DFT results

orthorhombic NiTiSi in Pnma; GGA-PBE; formation energy per atom -0.85 eV atom⁻¹
Ti2CN in I41/amd, P substituting for N, 1 in 8; LAK (remark: doubtful: it includes the strain energy of another functional's geometry); substitution energy E_sub 3.78 eV
CsCaH₃ (cesium calcium hydride) in R-3m, neutral O at an interstitial site, biaxially strained by -1% in the (111) plane (ordered-cell indices), supercell of 45 atoms; r²SCAN; calculated largest gap near EF 3.461 eV; calculated ε(lowest unoccupied) − ε(highest occupied) 3.461 eV
rhombohedral Al₄C₃ in R-3m, neutral C-site vacancy (6-fold site), C-rich chemical potentials, 28 atoms per supercell, biaxial ε∥ = -1.5% in (0001); SevenNet-l3i5 (machine-learned potential); ΔEf 2.41 eV